Calculated properties

Calculations on an O atom (bonded to 3 Ga at 1.88 to 1.92 Å) in amorphous Ga-Zn-O with Ga:Zn = 2:1 (pristine, quenched model 6) with LAK on r2SCAN geometries (remark: such values missed their lab check; a learned potential made the glass) yield a ¹⁷O quadrupole coupling constant (C_Q) of 5.64 MHz.
With r2SCAN with semicore states, we obtain for an O atom (bonded to 2 In and 1 Zn at 1.98 to 2.15 Å) in amorphous In-Zn-O with In:Zn = 2:1 (pristine, quenched model 4) (remark: such values missed their lab check; a learned potential made the glass) a ¹⁷O quadrupole coupling constant (C_Q) of 3.89 MHz.
Calculations on an O atom (bonded to 3 Ga; 3.11 Å from the defect) at an O vacancy (charge +2; the missing O was bonded to 3 Ga; nearest metals Ga at 2.2 Å, Ga at 2.6 Å, Ga at 2.6 Å, Ga at 3.1 Å and Ga at 3.2 Å) in amorphous In-Ga oxide (In:Ga = 1:2) with LAK on r2SCAN geometries (remark: such values missed their lab check; a learned potential made the glass; includes a lasting rearrangement of the glass; the sign means little, as η is near 1) yield a ¹⁷O quadrupole coupling constant (C_Q) of 5.27 MHz.
Calculations on an O atom (bonded to 2 Ga and 1 Zn at 1.86 to 1.99 Å) in amorphous In-Ga-Zn oxide (In:Ga:Zn = 3:2:1) (defect-free, quenched sample 8) with LAK on r2SCAN geometries (remark: such values missed their lab check; a learned potential made the glass) yield a ¹⁷O quadrupole coupling constant (C_Q) of 5.24 MHz.
Calculations on an O atom (bonded to 2 Ga and 1 Zn; 2.89 Å from the defect) at an O vacancy (charge 0; the missing O was bonded to 2 In and 2 Ga; nearest metals Ga at 1.7 Å, In at 1.9 Å, Ga at 2.6 Å, In at 2.7 Å and Ga at 3.6 Å) in a-In–Ga–Zn–O with cation ratio In:Ga:Zn = 2:3:1 with DFT-r2SCAN (remark: such values missed their lab check; a learned potential made the glass) yield a ¹⁷O quadrupole coupling constant (C_Q) of 6.30 MHz and an EFG tensor asymmetry of 0.14.
Calculations on an O atom (bonded to 4 In; 3.80 Å from the defect) at an O vacancy (charge +2; the missing O was bonded to 2 In and 1 Ga; nearest metals In at 2.0 Å, In at 2.1 Å, Ga at 2.4 Å, In at 2.9 Å and Ga at 3.4 Å) in amorphous In-Ga-O with In:Ga = 2:1 with LAK on r2SCAN geometries (remark: such values missed their lab check; a learned potential made the glass; includes a lasting rearrangement of the glass) yield a ¹⁷O quadrupole coupling constant (C_Q) of 1.17 MHz.
With HSE06 on r2SCAN geometries, we obtain for an O atom (bonded to 1 In, 2 Ga and 1 Zn; to 1 In, 1 Ga and 1 Zn without the defect; 3.13 Å from the defect) at an O vacancy (charge 0; the missing O was bonded to 3 Ga; nearest metals Ga at 1.5 Å, Ga at 1.6 Å, Ga at 2.6 Å, Ga at 3.5 Å and Zn at 3.5 Å) in amorphous In-Ga-Zn oxide (In:Ga:Zn = 1:4:1) (remark: such values missed their lab check; a learned potential made the glass) a ¹⁷O quadrupole coupling constant (C_Q) of 2.57 MHz.
With LAK on r2SCAN geometries, we obtain for an O atom (bonded to 3 Ga at 1.81 to 1.94 Å) (the lower in coupling of 2 such) in amorphous In-Ga-O with In:Ga = 1:5 (pristine, quenched model 3) (remark: such values missed their lab check; a learned potential made the glass) a ¹⁷O quadrupole coupling constant (C_Q) of 4.00 MHz.